With HISS, we obtain for oxygen vacancy, amorphous InGaZnO4, 3 K/ps cooling (realization no. 2 of the 168-atom cell) (remark: a learned potential made the glass; not checked against measurements; corrected for the glass's own relaxation) an activation energy for long-range migration out of the deepest trap site, charge +2 of 1.90 eV.